DFT results

(-111)-oriented monoclinic HfO2 with a hydroxylated surface holding 2.3 terminal OH, 2.3 bridged OH and 2.3 H2O per square nanometre, C atom (in C6H19HfN3; bonded to 3 H and N; C-N 1.46 Å; one of 4 alike) of reacted Hf(NMe2)4 (split into C6H19HfN3 (with H from the slab, on Hf and O) and C2H7N (with H from the slab, with no bond to the surface)), surface coverage 0.76 nm⁻² / r²SCAN ΔSCF on r²SCAN+rVV10 geometries (remark: its lab check passed, but had no case like this; other products may be lower) / C 1s BE (vs. E_vac of the adsorbate-free surface, one-point calibration to experiment): 289.91 eV
α-cristobalite SiO2(101) with 4.9 single silanols per nm², C atom (in C3H8O2V; bonded to 3 H and C; one of 2 alike) of the adsorbed product of the step O-VO(OiPr)2* → O-VHO(OiPr)* + Me2C=O (earlier: VO(OiPr)3 binds at O-H and loses OiPr as iPrOH), coverage 0.61 per nm² / r²SCAN ΔSCF on r²SCAN+rVV10 geometries (remark: its lab check passed, but had no case like this; the product may have lower forms) / C 1s BE (vs. E_vac of the adsorbate-free surface, one-point calibration to experiment): 290.28 eV
NH-terminated TiN(111) (1 ML of NH on the sites of the next N layer), C atom (bonded to 2 C and O) of intact adsorbed hexafluoroacetylacetone (enol), surface coverage 1.08 nm⁻² / r²SCAN ΔSCF on r²SCAN+rVV10 geometries (remark: its lab check passed, but had no case like this; an idealized termination; a bond of the surface opens) / C 1s binding energy (referenced to the Fermi level, calibrated to one measured line): 286.27 eV